Computed values

When (CH₃)₂NNH₂* → N(CH₃)₂* + NH₂* on Mo(110) precovered with 10.7 F atoms/nm² (1.12 nm² cell) is calculated with harmonic transition-state theory on optB88-vdW//rev-vdW-DF2 (remark: the same calculation in rev-vdW-DF2 missed its lab check on clean surfaces' barriers; the layer rearranges into a higher form than its reference, and a lower one may exist; the layer has a lower arrangement that the search missed; may be too fast, as any rise to the separated fragments isn't counted), the log₁₀ of the forward rate constant k_f (s⁻¹) at 200 °C is 8.7, the log₁₀ of the forward rate constant k_f (s⁻¹) at 300 °C is 9.6 and the log₁₀ of the forward rate constant k_f (s⁻¹) at 400 °C is 10.2. We ran HSE06 on an O atom (bonded to 1 Zn at 1.95 Å and 2 In at 2.01 to 2.06 Å; 5.6 Å from the defect's centre; 4.5 Å into the amorphous InGaZnO4 from the other interface) at an O vacancy (charge 0; 6.3 Å into the amorphous InGaZnO4 from the interface) in a stack of non-crystalline HfO₂ layer over a non-crystalline InGaZnO₄ underlayer (remark: one small model of the interface; includes a wider rearrangement of the stack) and found that its ground-state IAO charge of O is -0.99 e. We ran harmonic transition-state theory on optB88-vdW//rev-vdW-DF2 on the reaction Al(N(CH3)2)3* → Al(N(CH3)2)2* + N(CH3)2* on Al-terminated θ-CuAl2(001) precovered with 2.2 hfac per nm² (1.83 nm² cell, hfac: hexafluoroacetylacetonate) (remark: the same calculation in rev-vdW-DF2 missed its lab check on clean surfaces' barriers; the layer has a lower arrangement that the search missed; the surface itself rearranges; the layer rearranges into a higher form than its reference, and a lower one may exist; the search may have missed a lower arrangement of the layer; may be too fast, as any rise to the separated fragments isn't counted) and found that its log10 of the reactive uptake coefficient at 300 °C, excluding site blocking by the layer is -9.7. When the gas-phase abstraction Ir(Me-amd)(CO)₂ + CH₃ → Ir(CH₃NC(CH₃)NCH₂)(CO)₂ + CH₄ (Me-amd: N,N'-dimethylacetamidinate) is calculated with transition-state theory with Eckart tunneling on ωB97M-V//ωB97X-D3(BJ) (remark: not checked against measurements), the log10 rate constant (cm3 molecule-1 s-1, 100 °C, high-P limit) is -17.3, the log10 rate constant (cm3 molecule-1 s-1, 200 °C, high-P limit) is -16.5, the log10 rate constant (cm3 molecule-1 s-1, 300 °C, high-P limit) is -15.9 and the log10 rate constant (cm3 molecule-1 s-1, 400 °C, high-P limit) is -15.4. When centrosymmetric orthorhombic (Pbcn) HfO₂ with Ca dopants on 6.25% and W dopants on 6.25% of the metal sites (stress-free, one quasi-random Hf28Ca2W2O64 cell) is calculated with HSE06 on r2SCAN+rVV10 geometries (remark: not checked against measurements), the energy relative to the polar orthorhombic Pca2_1 phase is -20.1 meV per formula unit. We ran PBEsol on r2SCAN geometries on Pt hopping between interstitial positions in cubic niobium monocarbide (NbC) [Fm3̄m, no. 225] (remark: not checked against measurements; the ideal crystal is unstable in this method) and found that its 3D migration barrier is 3.39 eV, its dissolution energy of Pt at the rate-limiting saddle point (reference: bulk platinum) is 10.57 eV, its energy of the true interstitial relative to the lowest-energy configuration, in which it occupies a host site is 1.43 eV and its E_m for the direct interstitial mechanism, solute never residing on a host site is 1.96 eV. When interfacial diffusion of Cu at the Ru(0001)/TiN(111) coincidence interface with Ti-terminated TiN (matched at 16:13 surface cells, rotated by 13.9°, TiN strained by 0.3% and 0.3%) is calculated with r²SCAN (remark: this method missed its lab check; an idealized interface), the migration energy of the Cu–vacancy pair on Ru sites along [21̄1̄0] is 2.36 eV and the migration energy of the Cu–vacancy pair on Ru sites along [011̄0] is 2.36 eV. We ran HSE06 on the V_{O}–Al_{Hf} pair in orthorhombic hafnia (HfO₂) [Pca2₁, no. 29] (charge 0, spin 1/2, on the O site with 4 Hf at a mean 2.18 Å, about C1 symmetry, nucleus: O with 4 Hf at 2.12 to 2.32 Å, 4.12 Å from the atom with the most spin) (remark: the electron may be partly the host's own) and found that its isotropic hyperfine parameter a for ¹⁷O is -8.28 MHz, its anisotropic ¹⁷O hyperfine coupling constant b (A∥ = a + 2b) is -3.05 MHz, its local spin population from Voronoi analysis is 0.052 electrons, its integrated s spin density inside the atomic PAW sphere is 0.001 electrons and its l = 1 component of the spin population in the atom's PAW sphere is 0.010 electrons. We ran ωB97M-V/C-PCM//B3LYP-D4 on cleavage of the Si-Si linkage in the Si cluster model SiH₃-SiH₃ by aqueous F⁻ (6 further explicit waters, etchant at 1 mol/L, associative path) (remark: this method missed its lab check) and found that its ΔG(separated reactants → reactant complex) at 25 °C is 31.0 kJ/mol, its first transition-state free energy referenced to the reactants at infinite separation (silicon–fluorine bond formation, 25 °C) is 60.3 kJ/mol, its ΔG of the first intermediate (adduct) vs. separated reactants at 25 °C is 51.5 kJ/mol, its ΔG(separated reactants → Int2) at 25 °C, with the bond cleaved and a new substituent on the central atom is 78.7 kJ/mol, its Gibbs energy at 25 °C of the third reaction intermediate (bond broken, new group bonded to the center) minus that of the separated reactants is 72.0 kJ/mol and its Gibbs free energy of the product complex relative to the separated reactants at 25 °C is -45.6 kJ/mol. We ran PBEsol on the Σ11 (113) symmetric tilt grain boundary about the [11̄0] axis in fluorite CoSi₂, with Mo substituting for Co (1.07 solute atoms per nm²) (remark: not checked against measurements) and found that its lowest segregation energy relative to the same kind of site in bulk CoSi₂ (negative if bound) is -1.57 eV. When PbTiO₃ crystallized in a perovskite lattice ((110) film at -2% biaxial strain, space group Pm) is calculated with HSE06 on r2SCAN+rVV10 geometries (remark: not checked against measurements), the computed E_gap is 2.93 eV. We ran r2SCAN with HSE06 band edges on a N_{As} center in cubic ordered AlSb₀.₁₂₅As₀.₈₇₅ [F4̄3m, no. 216] (an ordered alloy, on the 24g site with 4 Al neighbours at a mean 2.47 Å, in the growth that favours it most, with chemical potentials relative to the elements of -2.71 eV for N and -0.71 eV for As) (remark: the defect may not keep this charge in a larger cell; not checked against measurements) and found that its E_f(q = -1, E_F = E_VBM) is 4.24 eV and its E_f(q = -2, E_F = E_VBM) is 6.35 eV. We ran r²SCAN on B on Si's site next to interstitial Cu in α-quartz SiO2 [P3221] (net spin 0 μB at charge 0 and 1 μB at charge -1) (remark: one charge is never the lowest (negative U); the carrier changes its orbital on the way; from an extrapolated curve; such barriers missed their lab check, and real ones can be far lower) and found that its classical thermal barrier for electron capture from the 1D configuration-coordinate model, starting charge state 0 is 0.51 eV, its ΔE_b for e⁻ capture (Marcus), initial charge state 0 is 0.44 eV and its hole capture barrier from Marcus theory (initial charge state -1) is 1.03 eV. When the reaction O-H* + O-Ti(OH)3* → (O)2Ti(OH)2* + H2O (condensation; following O-H* + TiCl4 → O-TiCl3* + HCl and then O-TiCl3* + H2O → O-TiCl2(OH)* + HCl and then O-TiCl2(OH)* + H2O → O-TiCl(OH)2* + HCl and then O-TiCl(OH)2* + H2O → O-Ti(OH)3* + HCl; the grafted Ti is bonded to two O of the surface) on hydroxylated anatase TiO2(001), with 4.7 terminal OH per nm² (1.28 nm² cell) is calculated with r2SCAN+rVV10 (remark: not checked against measurements; the path ends above the lowest product, and the step's own rise may be far lower), the overall kinetic barrier for reaction and desorption (largest cumulative climb between any state and a later one) is 1.94 eV. We ran ωB97M-V//r2SCAN+rVV10 on the reaction Sn(tfac)* + F* + Htfac(g) → Sn(tfac)2* + HF(g) (tfac = trifluoroacetylacetonate) at a top Sn atom (originally bonded to 6 F) on SnF₄ (001) surface (1.65 nm² cell) (remark: not checked against measurements) and found that its reaction energy of the ligand's uptake is 0.03 eV. We ran PBEsol on Gd:HfO₂ in the antipolar Pbca phase, 12.5 cation% Gd, with compensating V_O on 3.12% of O sites (clamped to the polar phase's (111) plane at +2% biaxial strain, in its own lowest orientation, one quasi-random Hf28Gd4O62 cell) (remark: not checked against measurements) and found that its smallest of the three pseudocubic lattice parameters is 5.098 Å, its pseudocubic lattice parameter b_pc, with a_pc ≤ b_pc ≤ c_pc is 5.154 Å and its longest cell edge in the pseudocubic setting is 5.263 Å.